Simulation summary

## gaseous NbF2Cl, name: chlorodifluoroniobium
ωB97M-V//ωB97X-D3(BJ) results
ΔE for cation relaxation from the neutral equilibrium structure: -0.32 eV

## amorphous HfO₂ with 6.7 OH per 100 Å² of surface, reaction O-H* + WF6 → O-WF5* + HF, lateral cell area: 1.19 nm²
r2SCAN+rVV10 results
remark: this method missed its lab check on barriers; a higher saddle may lie on the way; a lower path may exist; one patch of a glass that a learned potential made
TS energy relative to separated reactants: -1.26 eV